{"compound": "diffusion of subsurface O toward the Co/Si-terminated CoSi2(110) surface", "system": "the most weakly bound atom of an adsorbed layer of 4.9 O atoms/nm² (4 per cell), with the others left on the surface, from its most stable site 2.15 to 4.3 Å deep to that up to 2.15 Å deep", "method": "r2SCAN+rVV10 on rescaled rev-vdW-DF2 geometries", "remark": "not checked against measurements; not the effective barrier, as the route passes a lower minimum that would trap the atom", "energy of the saddle point relative to the starting site, without zero-point energy [eV]": 0.67}
{"compound": "inward diffusion of N at the Si-terminated tetragonal WSi2(112) surface", "system": "the most weakly bound atom of an adsorbed layer of 4.8 N atoms/nm² (4 per cell), with the others left on the surface, from its most stable site up to 2.15 Å deep to that 2.15 to 4.3 Å deep", "method": "BEEF-vdW on rescaled rev-vdW-DF2 geometries", "remark": "not checked against measurements; not the effective barrier, as the route passes a lower minimum that would trap the atom", "energy of the saddle point relative to the starting site, without zero-point energy [eV]": 1.98}
{"compound": "outward hopping of Cl at the Si termination of NiSi2(111)", "system": "2.0 Cl atoms/nm², from its most stable site up to 2.58 Å deep to that on the surface", "method": "BEEF-vdW on rescaled rev-vdW-DF2 geometries", "remark": "not checked against measurements; a host atom moved far off its site; metastable, as a structure with a displaced host atom lies over 1 eV lower; a lower route may have been missed; the saddle leads to a state with a displaced host atom; not the effective barrier, as the route passes a lower minimum that would trap the atom", "energy of the saddle point relative to the starting site, without zero-point energy [eV]": 0.01}
{"compound": "S migration (inward) at NbSi2(10-12) (Si termination)", "system": "1.0 S atoms/nm², from its most stable site up to 2.15 Å deep to that 2.15 to 4.3 Å deep", "method": "RPBE on rescaled rev-vdW-DF2 geometries", "remark": "not checked against measurements; a host atom moved far off its site; metastable, as a structure with a displaced host atom lies over 1 eV lower; the saddle leads to a state with a displaced host atom; not the effective barrier, as the route passes a lower minimum that would trap the atom", "energy of the saddle point relative to the starting site, without zero-point energy [eV]": 0.99}
{"compound": "penetration of atomic phosphorus into the silicon-terminated (112) surface of tetragonal-phase MoSi2", "system": "1.2 P atoms/nm², from its most stable site up to 2.15 Å deep to that 2.15 to 4.3 Å deep", "method": "RPBE on rescaled rev-vdW-DF2 geometries", "remark": "not checked against measurements; a host atom moved far off its site; metastable, as a structure with a displaced host atom lies over 1 eV lower; the saddle leads to a state with a displaced host atom; not the effective barrier, as the route passes a lower minimum that would trap the atom", "energy of the saddle point relative to the starting site, without zero-point energy [eV]": 1.58}
{"compound": "subsurface Si migration toward the (110) surface of Rh", "system": "1.6 Si atoms/nm², from its most stable site 2.15 to 4.3 Å deep to that on the surface", "method": "RPBE on rescaled rev-vdW-DF2 geometries", "remark": "not checked against measurements; metastable, as a structure with a displaced host atom lies over 1 eV lower; a whole plane shifted sideways, so it may depend on the slab's size; the saddle leads to a state with a displaced host atom; not the effective barrier, as the route passes a lower minimum that would trap the atom", "energy of the saddle point relative to the starting site, without zero-point energy [eV]": 0.27}
{"compound": "outward hopping of P at the Al termination of Al3Ti(110)", "system": "1.4 P atoms/nm², from its most stable site up to 2.15 Å deep to that on the surface", "method": "r2SCAN+rVV10 on rescaled rev-vdW-DF2 geometries", "remark": "not checked against measurements; a host atom moved far off its site; metastable, as a structure with a displaced host atom lies over 1 eV lower; the saddle leads to a state with a displaced host atom; not the effective barrier, as the route passes a lower minimum that would trap the atom", "energy of the saddle point relative to the starting site, without zero-point energy [eV]": 0.24}
{"compound": "outward hopping of S at the Sc termination of ScSi(010)", "system": "axes c < a < b, 1.7 S atoms/nm², from its most stable site up to 2.15 Å deep to that on the surface", "method": "BEEF-vdW on rescaled rev-vdW-DF2 geometries", "remark": "not checked against measurements; run without spin, though it may be magnetic; metastable, as a structure with a displaced host atom lies over 1 eV lower; a whole plane shifted sideways, so it may depend on the slab's size; a lower route may have been missed; the saddle leads to a state with a displaced host atom; not the effective barrier, as the route passes a lower minimum that would trap the atom", "energy of the saddle point relative to the starting site, without zero-point energy [eV]": 0.02}
{"compound": "outward diffusion of P at the Ru(10-10) surface", "system": "1.4 P atoms/nm², from its most stable site 2.15 to 4.3 Å deep to that on the surface", "method": "BEEF-vdW on rescaled rev-vdW-DF2 geometries", "remark": "not checked against measurements; metastable, as a structure with a displaced host atom lies over 1 eV lower; the saddle leads to a state with a displaced host atom; not the effective barrier, as the route passes a lower minimum that would trap the atom", "energy of the saddle point relative to the starting site, without zero-point energy [eV]": 0.00}
{"compound": "inward migration of O at the mixed Ru/Si-terminated (110) surface of CsCl-type RuSi", "system": "the most weakly bound atom of an adsorbed layer of 9.6 O atoms/nm² (7 per cell), with the others left on the surface, from its most stable site on the surface to that up to 2.15 Å deep", "method": "rev-vdW-DF2", "remark": "not checked against measurements; the layer reconstructs the surface, and other reconstructions may be lower; metastable, as a structure with another adatom moved lies lower; a whole plane shifted sideways, so it may depend on the slab's size; the saddle leads to a state with another adatom moved; not the effective barrier, as the route passes a lower minimum that would trap the atom", "energy of the saddle point relative to the starting site, without zero-point energy [eV]": 1.29}
{"compound": "inward transport of oxygen atoms at the (111)-oriented iridium surface", "system": "the most weakly bound atom of an adsorbed layer of 5.2 O atoms/nm² (3 per cell), with the others left on the surface, from its most stable site up to 2.15 Å deep to that 2.15 to 4.3 Å deep", "method": "r2SCAN+rVV10 on rescaled rev-vdW-DF2 geometries", "remark": "not checked against measurements; not the effective barrier, as the route passes a lower minimum that would trap the atom", "energy of the saddle point relative to the starting site, without zero-point energy [eV]": 3.07}
{"compound": "subsurface O migration toward the (111) surface of Pd", "system": "1.7 O atoms/nm², from its most stable site 2.15 to 4.3 Å deep to that up to 2.15 Å deep", "method": "BEEF-vdW on rescaled rev-vdW-DF2 geometries", "remark": "not checked against measurements; not the effective barrier, as the route passes a lower minimum that would trap the atom", "energy of the saddle point relative to the starting site, without zero-point energy [eV]": 0.86}
{"compound": "outward diffusion of P at the Ni/Si-terminated NiSi(111) surface", "system": "axes b < a < c, 1.3 P atoms/nm², from its most stable site up to 2.15 Å deep to that on the surface", "method": "r2SCAN+rVV10 on rescaled rev-vdW-DF2 geometries", "remark": "not checked against measurements; metastable, as a structure with a displaced host atom lies over 1 eV lower; the saddle leads to a state with a displaced host atom; not the effective barrier, as the route passes a lower minimum that would trap the atom", "energy of the saddle point relative to the starting site, without zero-point energy [eV]": 0.05}
{"compound": "outward hopping of H at the Al termination of RuAl(100)", "system": "the most weakly bound atom of an adsorbed layer of 9.8 H atoms/nm² (7 per cell), with the others left on the surface, from its most stable site 2.15 to 4.3 Å deep to that up to 2.15 Å deep", "method": "BEEF-vdW on rescaled rev-vdW-DF2 geometries", "remark": "not checked against measurements; not the effective barrier, as the route passes a lower minimum that would trap the atom", "energy of the saddle point relative to the starting site, without zero-point energy [eV]": 0.28}
{"compound": "P migration (inward) at TaSi2(10-12) (Si termination)", "system": "1.0 P atoms/nm², from its most stable site up to 2.15 Å deep to that 2.15 to 4.3 Å deep", "method": "r2SCAN+rVV10 on rescaled rev-vdW-DF2 geometries", "remark": "not checked against measurements; a host atom moved far off its site; metastable, as a structure with a displaced host atom lies over 1 eV lower; a lower route may have been missed; the saddle leads to a state with a displaced host atom; not the effective barrier, as the route passes a lower minimum that would trap the atom", "energy of the saddle point relative to the starting site, without zero-point energy [eV]": 1.33}
{"compound": "inward transport of hydrogen atoms at the (110)-oriented molybdenum surface", "system": "the most weakly bound atom of an adsorbed layer of 10.7 H atoms/nm² (6 per cell), with the others left on the surface, from its most stable site up to 2.15 Å deep to that 2.15 to 4.3 Å deep", "method": "r2SCAN+rVV10 on rescaled rev-vdW-DF2 geometries", "remark": "not checked against measurements; not the effective barrier, as the route passes a lower minimum that would trap the atom", "energy of the saddle point relative to the starting site, without zero-point energy [eV]": 0.53}